Within DFT (r2SCAN), ordered Ru2Si0.25Ge0.75 [#6] is found to have a density of states within about 0.4 eV of the Fermi energy of 0.801 states/eV per atom and a mixing enthalpy with respect to Pnma Ru2Si and Pnma Ru2Ge of 3.817 meV/atom. Te_Se (next to 1 Mn, 1 Nb and 2 V) in NbVMnSe4 [#1] (1 in 16) was studied in DFT (PBEsol), where its density of states within about 0.4 eV of the Fermi energy equals 0.572 states/eV per atom, its spin polarisation in the vicinity of the Fermi level equals 1.44 %, its total magnetization of the cell equals 0.591 Bohr magnetons and its max. atomic spin moment ms equals 3.672 Bohr magnetons. ordered Au2Sn0.5Ge0.5Sb [#74] was studied in r²SCAN-L, where its density of states within about 0.4 eV of the Fermi energy equals 0.423 states/eV per atom. PdNiCuSn [#119] was studied in r²SCAN+rVV10, where its density of states within about 0.4 eV of the Fermi energy equals 0.420 states/eV per atom. Si_Ge^{×} (14-fold site) in Ta2WGe3Si3 [#5] (27-atom cell) was studied in r²SCAN+rVV10, where its density of states within about 0.4 eV of the Fermi energy equals 0.272 states/eV per atom. Within hybrid DFT (HSE06), Al_Si (next to 3 Ge, 2 Si and 5 W) in ordered WGe0.75Si1.25 [#38] (20% Al) is found to have a density of states within about 0.4 eV of the Fermi energy of 0.201 states/eV per atom. Mg2VIn3S8 [#166] was studied in TM, where its density of states within about 0.4 eV of the Fermi energy equals 0.144 states/eV per atom, its spin polarisation in the vicinity of the Fermi level equals 99.05 % and its max. atomic spin moment ms equals 1.778 Bohr magnetons. Sn_Pt in fluorite-type PtIn2 (6.25% Sn) was studied in DFT (r2SCAN) (remark: doubtful), where its density of states within about 0.4 eV of the Fermi energy equals 0.336 states/eV per atom. Within DFT-LDA, ordered CoSi0.75Ge0.25 [#8] is found to have a density of states within about 0.4 eV of the Fermi energy of 0.589 states/eV per atom. Cu_Y^{×} in YCuAs2 [#12] (32-atom cell) was studied in DFT (PBEsol), where its density of states within about 0.4 eV of the Fermi energy equals 0.292 states/eV per atom. Within r²SCAN+D3(BJ), Br substituting for Te (3-fold site) in In3Te4 [R-3m] (1 in 16) (remark: doubtful) is found to have a density of states within about 0.4 eV of the Fermi energy of 0.230 states/eV per atom. Within TM, Lu_Ir in IrGe4 [#152] (1 in 6) is found to have a density of states within about 0.4 eV of the Fermi energy of 0.302 states/eV per atom. Rh2CoAl4 [P4/mmm] was studied in WC, where its density of states within about 0.4 eV of the Fermi energy equals 0.467 states/eV per atom. Within r²SCAN+SOC, v_Ru^{×} (4-fold site) in ScRu6P4 [#187] (33-atom cell) is found to have a density of states within about 0.4 eV of the Fermi energy of 0.480 states/eV per atom. Within r²SCAN+rVV10, 1T-WSe2 [P-3m1] is found to have a density of states within about 0.4 eV of the Fermi energy of 0.449 states/eV per atom. Co substituting for Ni (4-fold site) in Y2RhNi3Ga4 [C222] (1 in 9) was studied in DFT-LDA, where its density of states within about 0.4 eV of the Fermi energy equals 0.617 states/eV per atom.